HfO2 [Pca21], Al on Hf's site next to Ti on Hf's site, charge 0, spin 1/2, about C1 symmetry, nucleus: Hf with 7 O at 2.05 to 2.29 Å, 3.57 Å from the atom with the most spin by HSE (remark: a lower, rearranged state exists; the electron may be partly the host's own; the isotropic part lacks core polarization) → isotropic ¹⁷⁷Hf hyperfine coupling a -7.58 MHz, axial ¹⁷⁷Hf hyperfine coupling b (A∥ = a + 2b) 0.35 MHz
tetragonal HfSiO4 (hafnium orthosilicate) [I41/amd], Hf-site Sc, charge 0, spin 1/2, about C1 symmetry, nucleus: Hf with 8 O at 2.07 to 2.30 Å, 2.16 Å from the atom with the most spin by HSE (remark: a lower, rearranged state exists; the isotropic part lacks core polarization) → isotropic ¹⁷⁷Hf hyperfine coupling a -17.4 MHz, axial ¹⁷⁷Hf hyperfine coupling b (A∥ = a + 2b) -0.65 MHz
HfZrO4 (hafnium zirconate) [Pc], W-Al pair (W_Hf–Al_Hf), polar orthorhombic phase, Hf and Zr in alternate (001) planes, charge -2, spin 3/2, about C1 symmetry, nucleus: Hf with 7 O at 2.03 to 2.27 Å, 3.41 Å from the atom with the most spin by r2SCAN on HSE06 geometries (remark: hardly checked against measurements for such a metal; the isotropic part lacks core polarization) → isotropic ¹⁷⁷Hf hyperfine coupling a 5.08 MHz, axial ¹⁷⁷Hf hyperfine coupling b (A∥ = a + 2b) 0.19 MHz